Calculated properties

crystal; system; theory; Si-Cl distance (breaking bond) [Å]; Si-Cl Mayer bond order (breaking bond); Rh-Si distance (forming bond) [Å]; Rh-Si Mayer bond order (forming bond); Rh-Cl distance (forming bond) [Å]; Rh-Cl Mayer bond order (forming bond)
the transition state of the gas-phase oxidative addition Rh(Me-amd)(CO)2 + SiH2Cl2 → Rh(Me-amd)(SiH2Cl)Cl(CO)2; "singlet path; Me-amd: N,N'-dimethylacetamidinate"; ωB97X-D3(BJ); 2.22; 0.78; 2.53; 0.55; 2.58; 0.41